DFT results

SrGa2 (space group P6/mmm)
functional: PET-MAD-S 1.6 (machine-learned potential)
shear modulus (Hill average): 34.73 GPa
Young's modulus (Hill average): 83.43 GPa
elastic constant C11: 111.1 GPa
elastic constant C12: 18.95 GPa
elastic constant C13: 24.26 GPa
elastic constant C33: 69.31 GPa

orthorhombic In3GaSb4 (space group Amm2, orthorhombic)
functional: PBEsol
shear modulus (Hill average): 21.49 GPa
Young's modulus (Hill average): 55.49 GPa
Poisson's ratio (Hill average): 0.291
Vickers hardness (empirical estimate): 3.244 GPa
longitudinal speed of sound in a polycrystal: 3.594 km/s
transverse speed of sound in a polycrystal: 1.950 km/s

trigonal Al3Ga3N3As2P (space group P31m, trigonal)
functional: PET-OMat-S (machine-learned potential)
shear modulus (Hill average): 45.82 GPa
Young's modulus (Hill average): 117.4 GPa
elastic constant C11: 138.7 GPa
elastic constant C12: 54.17 GPa
elastic constant C13: 53.18 GPa
elastic constant C33: 220.4 GPa

cubic YN (space group Fm-3m, cubic), keeping the InN lattice
functional: PBE
shear modulus (Hill average): 159.3 GPa
Young's modulus (Hill average): 398.0 GPa
elastic constant C11: 556.5 GPa
elastic constant C12: 119.1 GPa
elastic constant C44: 128.5 GPa